Simulation summary

- a-In-Ga-O (cation ratio In:Ga = 1:1), O atom (bonded to 3 In and 1 Ga; 3.43 Å from the defect) at an O vacancy (charge +2; the missing O was bonded to 1 In and 2 Ga; nearest metals Ga at 1.9 Å, In at 2.5 Å, Ga at 2.7 Å, In at 3.4 Å and Ga at 3.5 Å): r2SCAN meta-GGA (remark: not checked against measurements; a learned potential made the glass; includes a lasting rearrangement of the glass; without the cell's charged background, about 0.2 eV higher per unit of positive charge; with the core hole its sign may differ) O 1s binding energy shift in the initial-state approximation, relative to the O mean in the pristine film 0.49 eV, defect-induced initial-state shift in the O 1s binding energy of the same atom 0.30 eV
- InGaZnO₄ (amorphous, low density, 4.75 g/cm³), Ga atom (bonded to 4 O; 3.37 Å from the defect) at interstitial H (charge -1; as H on metal; nearest metals In at 1.9 Å, Zn at 1.9 Å, In at 2.3 Å, Ga at 3.1 Å and In at 3.3 Å): HSE06 on r2SCAN geometries (remark: such values missed their lab check; a learned potential made the glass; usually not the lowest form at this charge; includes a lasting rearrangement of the glass) gallium-71 quadrupolar coupling C_Q 19.6 MHz